Computed values

SiH4 on Si-terminated tetragonal MoSi2(112) with 5.6 preadsorbed I atoms per nm², simulation cell of 1.24 nm² in the surface plane by RPBE//rev-vdW-DF2 (remark: the same calculation in rev-vdW-DF2 missed its lab check on clean surfaces; the surface itself rearranges; the search may have missed a lower arrangement of the layer) → adsorption energy E_ads (negative = bound) 0.25 eV, change in adsorbate binding energy from the clean surface (positive = weakened, negative = strengthened) 0.14 eV
HfH(cyclo[CCHCHCHCH])(NH)Cl adsorbed on Hf/N-terminated HfN(100) by optB88-vdW//rev-vdW-DF2 (remark: the same calculation in rev-vdW-DF2 missed its lab check) → energy of formation from Hf(s), CH4(g), HCl(g), NH3(g) and H2(g) -0.96 eV